DFT results

| crystal | symmetry | case | functional | remark | total magnetic moment per atom [μB per atom] |
|---|---|---|---|---|---|
| hexagonal Fe2Ge | - | - | HSE12 | - | 2.0 |
| AuCrO2 | R-3m | on the lattice of AuNiO2 | DFT-r2SCAN | - | 0.8 |
| plutonium(III) chloride (PuCl3) | P63/m | (0001) plane strained biaxially by +4.5%, remaining dimensions unchanged | DFT-HSE06 | - | 1.2 |
| FeN | I4/mmm | - | DFT-PBEsol | - | 0.0 |
| VGeO4 | I-4 | -3% [001] uniaxial strain | DFT-r2SCAN | - | 0.2 |
| TiO3 | P6322 | at the lattice parameters of IrO3 | LDA+U | doubtful: the run may have ended in a false, metastable or unconverged electronic or spin state | 0.0 |
| FeIr3 | I4/mmm | - | DFT-r2SCAN | - | 0.9 |
| Ti2Mn2Ru | R-3m | - | r2SCAN+rVV10 | doubtful | 0.9 |
| TaVCo6 | Cmmm | - | DFT-r2SCAN | doubtful | 0.8 |
| BaRhAsO6 | P312 | at the lattice parameters of BaRhSbO6 | LDA+SOC | - | 0.1 |
| Pb2FeO2F2 | I4/mmm | - | PBEsol+SOC | - | 0.5 |
| Mn2Ge | P63/mmc | - | DFT (LDA) | - | 1.2 |